{"compound": "Co2 In1 Zr6", "space_group": "Immm", "method": "DFT-r2SCAN", "Bader partial charge averaged over Zr sites [e]": 0.93, "Bader partial charge averaged over Co sites [e]": -1.97, "Bader partial charge averaged over In sites [e]": -1.63}
{"compound": "Fe1 La4 Mg1", "space_group": "F-43m", "method": "DFT-r2SCAN", "maximum local spin magnetic moment μ_spin within a sphere [Bohr magnetons]": 2.37, "average spin splitting in the highest 1 eV of occupied states [eV]": 0.023, "avg. spin splitting (CBM to CBM + 1 eV) [eV]": 0.024, "energy of the lowest competing magnetic order relative to the lowest altermagnetic order [meV per magnetic atom]": 2.8}
{"compound": "Ag1 Au1 Mg2", "space_group": "Fm-3m", "method": "DFT-r2SCAN", "number of electrons in occupied 4d states per Ag atom": 9.9, "Ag 4d-band center vs. EF (occupied states) [eV]": -5.44, "number of electrons in occupied 5d states per Au atom": 9.8, "Au 5d-band center vs. EF (occupied states) [eV]": -5.08}
{"compound": "Np2 Rb1 Rh1 S4", "space_group": "Cmcm", "method": "DFT-r2SCAN", "ωp [eV]": 1.68, "vF,rms [×10⁵ m/s]": 2.63, "resistivity–mean free path product (ρλ) [×10⁻¹⁶ Ω m²]": 51.7, "min. plasma freq. [eV]": 0.36, "maximum plasma frequency [eV]": 2.65, "resistivity × MFP along the best axis [×10⁻¹⁶ Ω m²]": 22.1}
{"compound": "Na3 O8 Tc1 Y3", "space_group": "R-3m", "method": "DFT-r2SCAN", "Bader partial charge averaged over Na sites [e]": 0.87, "Bader partial charge averaged over Y sites [e]": 2.17, "Bader partial charge averaged over Tc sites [e]": 2.00, "Bader partial charge averaged over O sites [e]": -1.39}
{"compound": "As2 Ca1 Ce1 Pt2", "space_group": "P-3m1", "method": "DFT-r2SCAN", "calcium electric field gradient (Vzz) [×10²¹ V/m²]": -0.37, "Ca quadrupolar asymmetry parameter ηQ": 0.00, "unsigned quadrupole coupling constant (QCC) of Ca [MHz]": 0.368, "highest pure quadrupole resonance frequency of calcium [MHz]": 0.079, "arsenic electric field gradient (Vzz) [×10²¹ V/m²]": -11.8, "As quadrupolar asymmetry parameter ηQ": 0.00}
{"compound": "Ga3 La1 Zn4", "space_group": "P4/mmm", "method": "DFT-r2SCAN", "electronic DOS at the Fermi energy [per eV per atom]": 0.24}
{"compound": "PdPtSbO6", "space_group": "C2/c", "method": "DFT-r2SCAN", "E_form [eV per atom]": -0.85}
{"compound": "Ag2 Hg1 Si1 Te4", "space_group": "I-42m", "method": "r2SCAN+rVV10", "incompressibility [GPa]": 48}
{"compound": "Co1 Fe1 Sn1 Ta1", "space_group": "F-43m", "method": "DFT-r2SCAN", "number of electrons in occupied 5s states per Sn atom": 1.3, "Sn 5s-band center vs. EF (occupied states) [eV]": -9.06, "number of electrons in occupied 5p states per Sn atom": 3.1, "Sn 5p-band center vs. EF (occupied states) [eV]": -4.28}
{"compound": "Ba1 Ca1 Cu1 Si3", "space_group": "Fmmm", "method": "DFT-r2SCAN", "interband ε2 averaged over 800–2500 nm": 14}
{"compound": "Ca2 Mg1 Rh2 Sn3", "space_group": "Cm", "method": "DFT-r2SCAN", "reflectivity (450 nm) [%]": 43, "reflectivity (550 nm) [%]": 47, "reflectivity (633 nm) [%]": 47, "reflectivity (650 nm) [%]": 47}
{"compound": "F6 Ge1 Te2 Zn3", "space_group": "C2", "method": "DFT-HSE06", "calculated band-gap energy [eV]": 2.98}
{"compound": "C8H13Cl2N5O4Zn", "space_group": "P-1", "method": "DFT-HSE06", "calculated band-gap energy [eV]": 4.33}
{"compound": "Al1 Pt8", "space_group": "I4/mmm", "method": "DFT-r2SCAN", "real dielectric function ε1(633 nm)": -15, "imaginary dielectric function ε2(633 nm)": 22}
{"compound": "Ag2 F7 Sn1", "space_group": "C2/c", "method": "DFT-r2SCAN", "absolute difference between majority- and minority-spin VBM energies [eV]": 0.23, "onset of opposite-spin states above the bottom of the conduction band [eV]": 2.11}